DFT results

Crystal; Symmetry; Theory; Remark; Electron effective mass m* [m_0]
Cu2TeF6; P-31m; GGA-PBEsol; -; 0.55
Ga2ZnGeO6; R3; r2SCAN meta-GGA; -; 0.25
triclinic ordered AgZnAl0.5Ga0.5Se3; P1; r2SCAN meta-GGA; -; 0.13
hexagonal cesium sodium telluride CsNaTe; P-6m2; GGA-PBEsol; -; 0.23
tetragonal YInP2O8; I-4m2; GGA-PBEsol; -; 0.50
tetragonal ordered Mg0.8Zn0.2S; I-4m2; r2SCAN meta-GGA; -; 0.27
orthorhombic ordered K0.5Na0.5CaClBr2; Amm2; TM; doubtful; 0.75
trigonal lanthanum yttrium oxide La4Y2O9; P-3m1; GGA-PBEsol; -; 1.18
monoclinic barium metaniobate; C2/m; r2SCAN meta-GGA; -; 1.10
RbICl2; P63/mmc; optB88-vdW; -; 0.94
trigonal Al6P2AsSb3; P3m1; GGA-PBEsol; doubtful: the gap is so narrow that the bands may be inverted; 0.23
Ba2Ca2O2SeTe; P3m1; SOGGA; -; 0.32